Simulation summary

compound & symmetry & system & theory & lowest optical phonon at the zone centre (negative if imaginary) [cm⁻¹] \\
\hline
Ca3SeC3 & #187 & - & SevenNet-l3i5 (machine-learned potential) & 77.73 \\
SnCdPb2Se4 & #160 & ε = +1.6% along [0001], all other strain components zero & PBEsol & 42.11 \\
AlGa3P2Sb2 & #156 & - & PBEsol & 37.19 \\
Al2InP2N & #156 & - & PBEsol & 71.05 \\
WV2S2Se4 & Cm & on the lattice of WMo2S2Se4 & rVV10 & 78.49 \\
AlAsSiSe & #156 & -1% strain applied along the [11-20] axis & HSE06+D3 & 68.28 \\
Pt3Ga & Pm-3m & on the lattice of Pt3Pb & r2SCAN & -52.48 \\
Ti2N & R-3m & at 8 GPa & PBEsol & 242.7 \\
Sn3Si7 & I-4m2 & +3% uniaxial strain along [110], other dimensions held & r2SCAN & 42.27 \\
BeCaBaSb2 & #36 & under an applied pressure of 1 GPa & PBEsol & 54.15 \\
SnCoFe2 & #216 & - & PBEsol & 179.5 \\
InZnAgMn & #99 & ε = -2.25% along [110], all other strain components zero & r2SCAN & 75.45 \\